compound  symmetry  system  theory  semilocal ionisation energy [eV]  semilocal electron affinity [eV]
niobium oxytrifluoride  Imm2, No. 44  (100) slab  r2SCAN+rVV10  10.02  5.99